Simulation summary

HfO2 (Pca21), Zr on Hf's site next to interstitial O, charge -1, spin 1/2, about C1 symmetry, nucleus: Hf with 8 O at 2.06 to 2.48 Å, 2.1 Å from the atom with the most spin
functional: r²SCAN on HSE06 geometries
remark: this charge is never the stable one; the electron may be partly the host's own; the isotropic part lacks core polarization
isotropic ¹⁷⁷Hf hyperfine coupling a: -23.7 MHz
axial ¹⁷⁷Hf hyperfine coupling b (A∥ = a + 2b): 0.93 MHz

HfZrO4 (Pc), Al on Zr's site next to Ta on Hf's site, polar orthorhombic phase, Hf and Zr in alternate (001) planes, charge -1, spin 1/2, about C1 symmetry, nucleus: Hf with 7 O at 2.04 to 2.25 Å, 3.49 Å from the atom with the most spin
functional: PBEsol on HSE06 geometries
remark: hardly checked against measurements for such a metal; the isotropic part lacks core polarization
isotropic ¹⁷⁷Hf hyperfine coupling a: 19.6 MHz
axial ¹⁷⁷Hf hyperfine coupling b (A∥ = a + 2b): 0.43 MHz